Simulation summary

Q: What does GGA-PBE give for a neutral As self-interstitial (As_{i}) in In2GaPAs2 (#156) (supercell of 24 atoms)?
A: The maximum host-atom displacement is 0.946 Å.

Task: estimate the r²SCAN result for a neutral B interstitial in HfNbCN (R3m) (28-atom cell).
Answer: maximum host-atom displacement 0.534 Å

Q: What does GGA-PBEsol give for a neutral F interstitial in ilmenite-type ZnGeO3 (R-3) (40-atom cell)?
A: The maximum host-atom displacement is 0.255 Å.

Q: What does r²SCAN give for a neutral H interstitial defect (H_{i}) in Cd2SSe (#166) (supercell of 28 atoms)?
A: The maximum host-atom displacement is 0.328 Å.

Q: What does r²SCAN give for a neutral Mg interstitial in Mg2Pb (P-3m1) (27-atom cell)?
A: The maximum host-atom displacement is 3.389 Å.

Q: What does r²SCAN give for a neutral Ne interstitial defect (Ne_{i}) in half-Heusler YNiSb (supercell of 24 atoms)?
A: The maximum host-atom displacement is 0.084 Å.

Q: What does GGA-PBEsol give for a neutral Li interstitial defect (Li_{i}) in AuNiO2 (#194) (supercell of 32 atoms)?
A: The maximum host-atom displacement is 0.092 Å.

Q: What does GGA-PBEsol give for a neutral In self-interstitial (In_{i}) in InGa2AlSb4 (#160) (supercell of 32 atoms)?
A: The maximum host-atom displacement is 2.649 Å.

Q: What does GGA-PBEsol give for a neutral vacant O site (Va_{O}) (site 2 of 6) in beta′-molybdic anhydride (supercell of 32 atoms)?
A: The maximum host-atom displacement is 0.478 Å.

Task: estimate the LDA result for a neutral O vacancy (next to 1 Nb) in ScPb2NbO6 (Amm2) (30-atom cell).
Answer: maximum host-atom displacement 0.747 Å

Q: What does LDA give for a neutral Se self-interstitial (Se_{i}) in CZGeSe (Cu2ZnGeSe4) (#82) (supercell of 32 atoms)?
A: The maximum host-atom displacement is 1.222 Å.

Q: What does GGA-PBEsol give for a neutral Ta self-interstitial (Ta_{i}) in BaTa3O6 (#8) (supercell of 30 atoms)?
A: The maximum host-atom displacement is 1.071 Å.

Q: What does GGA-PBEsol give for a neutral Xe interstitial defect (Xe_{i}) in lithium chloride (LiCl) (#71) ((110)-oriented, in-plane biaxial strain of -2%, supercell size 32 atoms)?
A: The maximum host-atom displacement is 2.248 Å.

Task: estimate the GGA-PBE result for a neutral Si vacancy (site 5 of 5) in Si5C3Ge2 (Cm) (30-atom cell).
Answer: maximum host-atom displacement 1.830 Å

Task: estimate the r2SCAN+D3(BJ) result for a neutral S self-interstitial (S_{i}) in Mo2SSe3 (#156) (supercell of 24 atoms).
Answer: maximum host-atom displacement 1.458 Å

Task: estimate the LDA result for a neutral Al self-interstitial (Al_{i}) in PdNiAl3 (#156) (supercell of 30 atoms).
Answer: maximum host-atom displacement 0.437 Å

Task: estimate the GGA-PBE result for a neutral Cu interstitial in Ga5AlP6 (P1) (24-atom cell).
Answer: maximum host-atom displacement 0.072 Å

Q: What does GGA-PBE give for a neutral F self-interstitial (F_{i}) in rutile nickelous fluoride (#136) (supercell of 24 atoms)?
A: The maximum host-atom displacement is 1.116 Å.

Q: What does GGA-PBE give for a neutral Hf self-interstitial (Hf_{i}) in HfZrC2 (#166) (supercell of 28 atoms)?
A: The maximum host-atom displacement is 0.455 Å.

Q: What does rev-vdW-DF2 give for a neutral Nb self-interstitial (Nb_{i}) in NbWTe4 (#187) (supercell of 24 atoms)?
A: The maximum host-atom displacement is 1.114 Å.

Task: estimate the PBE+D3(BJ) result for a neutral Cu interstitial defect (Cu_{i}) in SnPtSSe3 (#156) (supercell of 24 atoms).
Answer: maximum host-atom displacement 0.345 Å

Q: What does GGA-PBE give for a neutral S self-interstitial (S_{i}) in 6H-zinc monosulfide (supercell of 36 atoms)?
A: The maximum host-atom displacement is 0.988 Å.

Q: What does r²SCAN give for a neutral O interstitial in Si11C (Cm) (36-atom cell)?
A: The maximum host-atom displacement is 0.471 Å.

Task: estimate the GGA-PBEsol result for a neutral H interstitial defect (H_{i}) in GeSi2N4 (#74) (supercell of 28 atoms).
Answer: maximum host-atom displacement 0.229 Å